{"formula": "Ca3InAs2N", "sg": "Immm, no. 71", "xc": "r²SCAN+SOC", "remark": "The undoped crystal's own electrons and holes change the coefficient by 10 μV/K or more up to 10¹⁹ per cm³ at 300 K, up to 10²⁰ at 600 K and up to 10²⁰ at 900 K, and the second set's often at heavier doping and lower temperature too. Those values, of which some even have their sign reversed, hang on the gap, and on giving electrons and holes the same relaxation time. r2SCAN usually makes a gap too narrow. HSE06 gives these bands a gap of 0.02 eV", "intrinsic c-axis conductivity per unit relaxation time (σc/τ) at T = 300 K [×10¹⁸ per Ω m s]": 0.84, "intrinsic c-axis conductivity per unit relaxation time (σc/τ) at T = 600 K [×10¹⁸ per Ω m s]": 2.3, "intrinsic c-axis conductivity per unit relaxation time (σc/τ) at T = 900 K [×10¹⁸ per Ω m s]": 4.6}